DFT results

We ran GGA-PBEsol on a Ta dopant on a Ti site in TiNbB2 (Amm2, no. 38) (1 in 7) (remark: doubtful: it relaxed to a cell whose proportions differ from the given one's by over 8%) and found that its substitution energy is -0.08 eV.
When Au substituting for Mg (site 7 of 7) in Mg14ZnGa (Amm2) (1 in 28) is calculated with GGA-PBE (remark: doubtful), the substitution energy is -1.34 eV.
When a Si dopant on a Ge site (site 1 of 2) in SnGe3Se8 (P-4, no. 81) (1 in 6) is calculated with PET-OMat-S (machine-learned potential), the substitution energy is -0.54 eV.
We ran PET-OMat-S (machine-learned potential) on In substituting for Zn in KZnP (P63/mmc) (under -1% of biaxial strain in the (0001) plane, 1 in 8) and found that its substitution energy is 1.13 eV.
We ran MACE-MPA-0 (machine-learned potential) on an In dopant on a Ti site (3-fold site) in NaBiTi2O6 (R3, no. 146) (1 in 8) and found that its substitution energy is 5.40 eV.
We ran GGA-PBEsol on a Sr dopant on a Ba site in BaCaTi2O6 (Amm2, no. 38) (1 in 4) and found that its substitution energy is -0.21 eV.
We ran PBE+D3(BJ) on Pb substituting for Sb in SbI4 (Imma) (1 in 6) and found that its substitution energy is -0.46 eV.
When an Al dopant on a Zn site (12-fold site) in γ-Ag5Zn8 (1 in 16) is calculated with PET-MAD-S 1.6 (machine-learned potential), the substitution energy is 0.09 eV.
When O substituting for B in AlB2-type HfB2 (P6/mmm) (1 in 16) is calculated with GGA-PBEsol, the substitution energy is 1.82 eV.
When a Cl dopant on an O site (site 4 of 4) in HfSnSi2O8 (Cmm2, no. 35) (1 in 16) is calculated with GGA-PBE, the substitution energy is 3.76 eV.
When a Bi dopant on a Te site (site 4 of 4) in SnGe4STe4 (Cm, no. 8) (1 in 12) is calculated with GGA-PBE (remark: doubtful: it includes the strain energy of another functional's geometry), the substitution energy is 0.94 eV.
When Ba substituting for Cs in CsCd4As3 (P4/mmm) (1 in 4) is calculated with GGA-PBE (remark: doubtful: it includes the strain energy of another functional's geometry), the substitution energy is -0.43 eV.
We ran r2SCAN+rVV10 on an As dopant on a Ge site (next to 4 Si) in SnSi2Ge3 (P3m1, no. 156) (1 in 12) (remark: doubtful: it includes the strain energy of another functional's geometry) and found that its substitution energy is 0.52 eV.
We ran GGA-PBEsol on a Ga dopant on a Cd site in Mg2CdZn3O6 (P3m1, no. 156) (1 in 4) (remark: doubtful: it includes the strain energy of another functional's geometry) and found that its substitution energy is 0.02 eV.
We ran PBE+D4 on a Br dopant on a S site (next to 1 Cd and 3 Zn) in Cd4Zn2S3Se3 (P3m1, no. 156) (1 in 9) (remark: doubtful: it includes the strain energy of another functional's geometry) and found that its substitution energy is 0.83 eV.
When Br substituting for Se (site 1 of 2) in Mo2SSe2Te (P3m1) (1 in 8) is calculated with PBE+D3(BJ), the substitution energy is 0.69 eV.
When a Zr dopant on a Ti site (next to 3 S and 3 Se) in Ti3SeS2 (Cm, no. 8) (1 in 18) is calculated with r²SCAN (remark: doubtful: it includes the strain energy of another functional's geometry), the substitution energy is -0.12 eV.
We ran GGA-PBE on a Ru dopant on a Mn site in orthorhombic MnAl6 (1 in 4) (remark: doubtful: it includes the strain energy of another functional's geometry) and found that its substitution energy is -1.07 eV.
When a Bi dopant on a S site in 2H-TaS2 (1 in 16) is calculated with PBE+D3(BJ), the substitution energy is 2.22 eV.
When a Pb dopant on a Cu site in MgCuP (Pnma, no. 62) (1 in 8) is calculated with r²SCAN, the substitution energy is 3.64 eV.
We ran PET-OMat-S (machine-learned potential) on a Sn dopant on a Ge site in Pt3GeSi (Cmcm, no. 63) (1 in 6) and found that its substitution energy is 0.21 eV.
When a Si dopant on an Al site in C15 CaAl2 (Fd-3m, no. 227) (1 in 16) is calculated with LDA (remark: doubtful: it includes the strain energy of another functional's geometry), the substitution energy is -0.13 eV.
When a Pb dopant on a Ga site in wurtzite GaAs (P6_3mc, no. 186) (1 in 24) is calculated with GGA-PBE (remark: doubtful: it includes the strain energy of another functional's geometry), the substitution energy is 1.40 eV.
When a Co dopant on a Cu site in C11b Hf2Cu (under -0.8% of biaxial strain in the (001) plane, 1 in 9) is calculated with GGA-PBEsol, the substitution energy is -0.26 eV.
We ran GGA-PBE on Ni substituting for Si (site 1 of 2) in BaSrSi4 (P-3m1) (1 in 16) and found that its substitution energy is -0.88 eV.
When a Sb dopant on a Ge site (site 2 of 2) in Ge3SiO8 (C2, no. 5) (1 in 6) is calculated with r²SCAN (remark: doubtful), the substitution energy is 2.51 eV.
We ran PET-OMat-S (machine-learned potential) on Br substituting for Te (next to 3 Ag and 1 As) in AgCuAs2Te2 (Pmn21) (1 in 8) and found that its substitution energy is -0.19 eV.
We ran GGA-PBEsol on a Si dopant on a B site in Al5BN6 (R3, no. 146) (1 in 4) and found that its substitution energy is 1.26 eV.
When a Hf dopant on a Ta site in Ta2NbAl9 (Fmmm, no. 69) (1 in 6) is calculated with PET-OMAD-S (machine-learned potential), the substitution energy is -0.22 eV.
We ran optB88-vdW on a Bi dopant on a Te site (site 2 of 3) in Pt4Te7S (P3, no. 143) (1 in 21) (remark: doubtful: it includes the strain energy of another functional's geometry) and found that its substitution energy is 0.04 eV.
When an Y dopant on a La site (site 2 of 2) in La3Al11 (C2/m, no. 12) (1 in 6) is calculated with GGA-PBEsol, the substitution energy is 0.21 eV.
When a Co dopant on a Si site (next to 1 Ge and 3 Si) in GeSi2 (P-3m1, no. 164) (under -1.2% of biaxial strain in the (0001) plane ({111} on the underlying cubic axes), 1 in 36) is calculated with SevenNet-0 (machine-learned potential), the substitution energy is 0.58 eV.